Computed values

| Crystal | Case | Functional | Remark | Common logarithm of the reaction probability per surface collision from the gas phase at 300 °C, layer blocking not included |
|---|---|---|---|---|
| the reaction N2H4* → NH2NH* + H* on Ru(10-15) precovered with 8.9 O per nm² | 1.35 nm² cell | harmonic transition-state theory on RPBE//rev-vdW-DF2 | the layer rearranges into a higher form than its reference, and a lower one may exist; the search may have missed a lower arrangement of the layer; any barrier to entering the layer is left out | -6.2 |